We ran rev-vdW-DF2 on the transfer of one chlorine atom from adsorbed MoO$_2$(NH$_3$)Cl to the Mo/N-terminated β-Mo$_2$N(001) surface to leave adsorbed MoO$_2$(NH$_3$) (remark: the barrier may be too low, as DFT didn't follow the whole path) and found that its Mo–Cl distance in the transition state, breaking bond is 3.59 Å, its TS imaginary mode frequency with a frozen slab (absolute value) is 52 cm-1, its total net Bader charge of the adsorbed species in the TS geometry is -1.15 e and its ΔZPE‡ (forward) is -0.02 eV.
We ran rev-vdW-DF2 on the elementary step MoCl* → Mo* + Cl* over the silicon-terminated (10$\bar{1}$1) facet of hexagonal MoSi$_2$ and found that its Mo–Cl distance in the transition state, breaking bond is 2.89 Å, its TS imaginary mode frequency with a frozen slab (absolute value) is 33 cm-1, its total net Bader charge of the adsorbed species in the TS geometry is -0.63 e and its ΔZPE‡ (forward) is -0.01 eV.
We ran rev-vdW-DF2 on the reaction MoCl5* → MoCl4* + Cl* on Mo(110) precovered with 8.0 Cl per nm² (1.12 nm² cell) (remark: the barrier may be too high, as the path starts above the reactants' lowest state; the layer rearranges into a higher form than its reference, and a lower one may exist; the barrier may be too low, as DFT didn't follow the whole path) and found that its Mo–Cl distance in the transition state, breaking bond is 3.05 Å, its TS imaginary mode frequency with a frozen slab (absolute value) is 18 cm-1, its total net Bader charge of the adsorbed species in the TS geometry is -0.90 e and its ΔZPE‡ (forward) is -0.01 eV.